Calculations on Li2Br3 in R-3c with PBEsol yield a mean density of states in a window of roughly ±0.2 eV centred on E_F of 1.044 states/eV per atom.
Calculations on rhombohedral W-Ti compound W4Ti in R-3m with PBEsol yield a mean density of states in a window of roughly ±0.2 eV centred on E_F of 0.434 states/eV per atom.